First-principles data

HSE run on alpha-quartz SiO2 (space group P3_221), aluminum-aluminum pair (Al_Si–Al_Si), charge -1, spin 1/2, about C1 symmetry, nucleus: O with 1 Si at 1.58 Å and 1 Al at 1.70 Å, 2.73 Å from the atom with the most spin finished: net p spin on the atom (in its PAW sphere) = 0.042 electrons